{"compound": "O vacancy with added F near the interface of SiO2 on the polar faces of 4H-SiC", "system": "0.9 Å into the amorphous SiO2 from interface 1, the Si face (0001) of 4H-SiC against SiO2", "method": "TASK", "remark": "one site in one model; the passivant doesn't stay bonded at the defect; the same calculation in HSE06 missed its lab check", "E(+1/-1) − E_V in terms of the 4H-SiC valence band edge [eV]": 2.66, "E(0/-1) − E_V in terms of the 4H-SiC valence band edge [eV]": 2.77}